Within ωB97X-D3(BJ), the pre-reactive complex for gas-phase ligand exchange between In(CH₃)F₂ and Al(CH₃)₃ to form In(CH₃)₂F and Al(CH₃)₂F (2S+1 = 1) is found to have an In-F bond length (bond that breaks during the reaction) of 1.95 Å, a Mayer bond order of the reaction's scissile In–F bond of 0.83, an Al-C bond length (bond that breaks during the reaction) of 2.21 Å, a Mayer bond order of the reaction's scissile Al–C bond of 0.56, a d(In–C) for the bond formed by the reaction of 2.27 Å and a Mayer bond order for the indium–carbon bond established in the course of the reaction of 0.56.